DFT results

| formula | functional | remark | result |
|---|---|---|---|
| hexagonal Nb<sub>4</sub>AlC<sub>3</sub>(0001)/hexagonal Ru(0001) interface | r2SCAN+rVV10 | - | work of separation 5.47 J/m²; shortest distance across 2.55 Å; contact potential -0.538 eV |
| Imm2 SrSi6N8(010) on Pna21 ZnSiN2(010) | r2SCAN+rVV10 | - | work of separation 2.56 J/m²; shortest distance across 1.69 Å; interface dipole 0.0227 eV |
| trigonal TiTe<sub>2</sub>(0001)/trigonal NiTe<sub>2</sub>(0001) interface | r2SCAN+rVV10 | - | work of separation 0.427 J/m²; shortest distance across 3.68 Å; contact potential 0.379 eV |
| tetragonal AlGaAs<sub>2</sub>(100) [zincblende (110)]/cubic MgTe<sub>2</sub>(110) interface | r2SCAN+rVV10 | - | work of separation 0.828 J/m²; shortest distance across 2.71 Å; interface dipole 0.140 eV |
| I4/mmm K2HgO2(001) on Cm InGa3N4(010) [wurtzite (11-20)] | r2SCAN+rVV10 | - | work of separation 0.867 J/m²; shortest distance across 2.15 Å; interface dipole -2.85 eV |
| trigonal CaCd<sub>2</sub>P<sub>2</sub>(10-11)/rhombohedral Ca<sub>2</sub>AsI(0001) interface, coincidence cell 2 | r2SCAN+rVV10 | - | work of separation 0.260 J/m²; shortest distance across 3.31 Å; interface dipole 0.0330 eV |
| marcasite-type CuSe<sub>2</sub>(010)/monoclinic Cu<sub>2</sub>GeS<sub>3</sub>(010) interface | r2SCAN+rVV10 | this method failed a lab check: work of separation | work of separation 1.04 J/m² |
| Fm-3m Co(110) on Fm-3m Al(110), fit 4 | r2SCAN+rVV10 | - | work of separation 3.61 J/m²; shortest distance across 2.42 Å; contact potential 0.448 eV |
| Pm-3n V3Ge(110) on P-4m2 AlInP2(100) [zincblende (110)] | r2SCAN+rVV10 | this method failed a lab check: work of separation | work of separation 3.76 J/m² |
| Fmmm Cs2P3(111) on F-43m ScNiSb(100) | r2SCAN+rVV10 | - | work of separation 0.782 J/m²; shortest distance across 2.20 Å; interface dipole -1.65 eV |
| Cmc21 Ge2ON2(100) on F-43m SiGe(110), fit 2 | r2SCAN+rVV10 | - | work of separation 3.13 J/m²; shortest distance across 1.63 Å; interface dipole 2.85 eV |
| Pm-3n V3Sn(110) on Fm-3m Al(110) | r2SCAN+rVV10 | - | work of separation 4.54 J/m²; shortest distance across 2.48 Å; contact potential -0.356 eV |
| B2 ErMg(110)/orthorhombic Pd<sub>2</sub>B(101) interface | r2SCAN+rVV10 | - | work of separation 3.52 J/m²; shortest distance across 2.52 Å; contact potential -1.32 eV |
| cubic KBr(110)/trigonal CaZn<sub>2</sub>P<sub>2</sub>(10-11) interface | r2SCAN+rVV10 | - | work of separation 0.406 J/m²; shortest distance across 2.66 Å; interface dipole -1.07 eV |
| α-W(110)/fcc Cu(111) interface, coincidence cell 3 | r2SCAN+rVV10 | - | work of separation 4.20 J/m²; shortest distance across 2.49 Å; contact potential 0.246 eV |
| cubic TiC(100)/tetragonal ScVO<sub>4</sub>(110) interface | r2SCAN+rVV10 | this method failed a lab check: work of separation | work of separation 1.19 J/m² |